When As_Te in MoPtSe3Te (space group P3m1, No. 156) (1 of 4 replaced) is calculated with r2SCAN+rVV10 (remark: doubtful: it includes the strain energy of another functional's geometry), the substitution energy is 0.41 eV. When Mg_Al in AlGa2N2As (space group P3m1, No. 156) (1 of 4 replaced) is calculated with SCAN, the density of states within about 0.4 eV of the Fermi level is 0.083 states/eV per atom. When InTaS2 (space group P3m1, No. 156) is calculated with rSCAN, the density of states within about 0.4 eV of the Fermi level is 0.363 states/eV per atom. We ran GGA-PBE on neutral V_Ru in AlAgRhRu (space group F-43m, No. 216) (32-site supercell, all Δμ = 0 relative to the elemental phases) and found that its formation energy is -0.67 eV. When a (100)-oriented film of iron carbide (ca. 8 Å thick, outermost iron exchanged for cobalt) is calculated with r²SCAN, the work function is 4.10 eV. We ran PBE+D3(BJ) on a two-dimensional (2D) nanosheet of Pt3VSe8 (space group P-3m1, No. 164) (1 monolayer) and found that its cleavage energy is 0.71 J/m². When the (10-10) surface of Na2AgSn (space group P63/mmc) (8.4 Å film) is calculated with GGA-PBE, the surface energy is 0.53 J/m². When Br_Se (site 2 of 2) in KSbSe2 (space group P2/c, No. 13) (1 of 16 replaced) is calculated with DFT-LDA (remark: doubtful: it includes the strain energy of another functional's geometry), the substitution energy is -0.98 eV. When the (11-20) surface of InAlS3 (space group R3c) (9.5 Å film) is calculated with GGA-PBE, the theoretical band gap is 1.35 eV. We ran GGA-PBEsol on neutral V_C in calcite-type zinc carbonate (40-site supercell, all Δμ = 0 relative to the elemental phases) and found that its formation energy is 9.77 eV. When AlInP2 (space group P-4m2, No. 115) is calculated with GGA-PBEsol, the volume is 22.8 Å³ per atom. We ran GGA-PBEsol on V3Ta2CN4(110) surface (space group I4/mmm, No. 139) (4.2 Å thick film) and found that its density of states within about 0.2 eV of the Fermi level is 0.737 states/eV per atom.